With hybrid DFT (HSE06), we obtain for the (010) facet of K1 Na2 P1 (Pmmn) (slab thickness = 12.8 Å) a computed smallest direct gap of 0.914 eV.
Calculations on the (100) facet of Hg1 Sn1 Te4 Tl2 (I-42m) (slab thickness = 4.2 Å) with hybrid DFT (HSE06) yield a computed smallest direct gap of 1.419 eV.
Calculations on the (11-20) facet of Ag1 Cl1 (R3m) (slab thickness = 4.2 Å) with HSE12 yield a computed smallest direct gap of 3.830 eV. When bulk Ag1 Cl1 (Fm-3m) is measured, the smallest direct gap is 5.15 eV.
With HSE06+D3, we obtain for a freestanding sheet of In2 S2 Se1 (R-3m) (2-layer stack) (remark: doubtful: the cells may differ in a second way, such as a distortion that only some of them made, so their differences needn't come from the stated change) a computed smallest direct gap of 2.022 eV and a hole mass (harmonic mean over directions) of 0.481 m_e.